First-principles data

transition-state theory on rev-vdW-DF2//r2SCAN+rVV10 run on clean (0001) facet of Ru, reaction [C2F3O2]* + Hf(NMe2)4 → NMe2* + [C2F3O2]Hf(NMe2)3* (Hf(NMe2)4 = tetrakis(dimethylamido)hafnium) at a full inhibitor layer of CF3COOH (bound by CF3COOH → C2O2F3* + ½ H2; 6.3 per nm²), less one molecule per cell,, 1.57 nm² supercell, gas pressure 10 Pa (remark: not checked against measurements; from a constrained structure, not a true saddle; the adsorbed precursor is ionized, so this holds only at about one per cell; with estimated vibrations) finished: log10(r_net / s⁻¹) per site at 150 °C, competing reactions neglected = -20.7, log10(r_net / s⁻¹) per site at 250 °C, competing reactions neglected = -18.0, log10(r_net / s⁻¹) per site at 350 °C, competing reactions neglected = -16.2
RPBE//r2SCAN+rVV10 run on β-Si3N4(0001) with 6.0 NH2 and 6.0 NH per nm², reaction N-BCl2* + NH3 → N-BCl(NH2)* + HCl (co-reactant's ligand exchange; following N-H* + BCl3 → N-BCl2* + HCl; the grafted B is bonded to one NH of the surface), 1.50 nm² cell (remark: not checked against measurements) finished: adsorption energy before reaction (negative if bound) = -0.30 eV, E(separated products) − E(separated reactants) = -0.03 eV, energy change from separated reactants to products still adsorbed on the surface = -0.57 eV, E_des of the gaseous product = 0.54 eV
B2GP-PLYP-D3(BJ)//ωB97X-D3(BJ) run on gas-phase dissociative ionization e⁻ + GaMe2(OH) → GaMe(OH)⁺ + CH3 + 2 e⁻ (remark: not checked against measurements) finished: thermochemical onset at 0 K = 9.81 eV
rev-vdW-DF2 on r2SCAN+rVV10 geometries run on single Bi atom on free-standing ML 1T-HfSe2 with a top-bottom Se vacancy pair at the shortest possible separation (remark: the same calculation in r2SCAN+rVV10 missed its lab check; may not be converged; the empty opening is metastable) finished: binding energy at the most stable site, relative to the free atom (positive = bound) = 3.73 eV, E_TS (through-sheet penetration, free atom = 0) = -2.33 eV, ΔE at the most stable site, relative to an adatom on the defect-free sheet = -3.18 eV, energy difference between the penetration transition state and an adatom on the pristine sheet, positive if the transition state is higher = -1.78 eV
DFT-LDA run on Al-doped tetragonal (P42/nmc) ZrO2 with Al on 12.5% of cation sites and compensating vacancies on 3.12% of O sites, stress-free, Zr28Al4O62 SQS supercell, one configuration (remark: the same calculation in r2SCAN+rVV10 missed its lab check; the tetragonal cell is distorted, and is tetragonal only on average) finished: mean static relative permittivity at constant strain = 26.0, smallest eigenvalue of the static ε_r tensor at zero strain change = 22.1, intermediate principal value of the clamped static dielectric tensor = 26.3, largest eigenvalue of the static dielectric tensor at fixed strain = 29.5
RPBE run on near-interfacial V_O in an amorphous HfO2/InGa3Zn2O8 bilayer, both layers amorphous, 2.6 Å into the amorphous InGa3Zn2O8 from interface 2, total charge 0, reaction: the O vacancy + H2 → 2 H on its cations (remark: one path at one site in one model; the H2 is bound to the site; not checked against measurements) finished: E_a (forward) = 0.44 eV, back-reaction barrier, E_b,rev = 1.01 eV, reaction energy (negative = exothermic) = -0.56 eV
PBEsol ΔSCF on r2SCAN+rVV10 geometries run on Mo(110)-(2×1) with 0.5 ML of O in threefold hollow sites, C atom (in C3H7Cl2Si; bonded to 2 H and 2 C) of reacted Si(nPr)Cl3 (split into C3H7Cl2Si (on O) and Cl (on Mo)), adsorption density 0.89 nm⁻² (remark: its lab check passed, but had no case like this; other products may be lower) finished: C 1s binding energy (referenced to the Fermi level, calibrated to one measured line) = 284.61 eV
r2SCAN+rVV10 run on amorphous SiO2 with 4.1 OH per nm², RuO4 adsorbed on a full inhibitor layer of pivalic acid (bound by tBuCOOH + OH* → C5H9O2* + H2O; 2.8 per nm²), 1.45 nm² cell (remark: not checked against measurements; one patch of a glass that a learned potential made; the slab has a lower form) finished: molecular adsorption energy, E(surface + molecule) − E(surface) − E(molecule) = -0.57 eV